[GGA-PBEsol] Ta4Li2O11 (R-3c): calculated E_gap = 3.45 eV
[GGA-PBE] Al3P2As (P3m1), ε_[0001] = +1%, uniaxial: ⟨ε_⊥⟩ = -0.190 %
[GGA-PBE] PtZrSi (Pnma), shear strain of +0.75% between the [100] and [001] directions: calculated E_gap = 0.00 eV
[r²SCAN+rVV10] NbMoSe2Te2, sheet, -3% biaxial strain in its plane (remark: doubtful): workfunction = 5.12 eV